Simulation summary

compound; symmetry; method; mean distance between the lead site and the 4 closest atoms [Å]
N4PbSi2; Cc, No. 9; PBE; 2.101